The neutral C(Si) defect (site 2 of 2) in 4H-silicon carbide in P63mc, hexagonal (biaxially strained by -0.75% in the (0001) plane, supercell of 32 atoms, carbon-rich) was studied in DFT-LDA (remark: doubtful: it includes the strain energy of another functional's geometry), where its E_form equals 3.71 eV.
Within r2SCAN meta-GGA, the Pb(Na) defect in cubic antiperovskite Na3OCl (site fraction 1/24) is found to have a length of lattice vector a of 4.519 Å, an avg. dopant–NN distance (2 neighbors) of 2.362 Å and a ΔV_atom/V_atom of 4.237 %.
The neutral V(S) defect (site 4 of 5) in TaMo3S5Te3 in Pm, monoclinic (relative to the pure elements, supercell of 24 atoms) was studied in DFT-LDA (remark: doubtful: it includes the strain energy of another functional's geometry), where its E_form equals 3.33 eV.
A two-dimensional (2D) nanosheet of ε-gallium(II) selenide (2L) was studied in PBEsol+D3(BJ), where its electron affinity (EA) equals 3.82 eV. As measured, GaSe (phase not stated) has an electron affinity of 3.35 eV.